amorphous HfO2 with 6.7 OH/nm², inhibitor layer of bis(dimethylamino)dimethylsilane (bound by SiMe2(NMe2)2 + H* → SiC4H12N* + C2H7N), in-plane cell area 1.19 nm² / ωB97M-V//r2SCAN+rVV10 (remark: r2SCAN+rVV10 missed its lab check on layers' densities and losses; one patch of a glass that a learned potential made; sensitive to the site) / reaction energy per molecule for raising the grafting density from 0 to 0.8 nm⁻²: -1.35 eV
Ru(0001), with a quarter layer of O in hcp hollows (2×2), inhibitor layer of aniline (bound by aniline → C6H6N* + ½ H2), 1.76 nm² cell / optB88-vdW//r2SCAN+rVV10 (remark: r2SCAN+rVV10 missed its lab check on layers' densities and losses) / reaction energy per molecule for raising the grafting density from 0 to 0.6 nm⁻²: -0.98 eV / reaction energy per molecule for raising the grafting density from 0.6 to 1.1 nm⁻²: -1.03 eV / reaction energy per molecule for raising the grafting density from 1.1 to 1.7 nm⁻²: -1.04 eV / reaction energy per molecule for raising the grafting density from 1.7 to 2.3 nm⁻²: -0.97 eV / reaction energy per molecule for raising the grafting density from 2.3 to 2.8 nm⁻²: -1.10 eV / reaction energy per molecule for raising the grafting density from 2.8 to 3.4 nm⁻²: -1.33 eV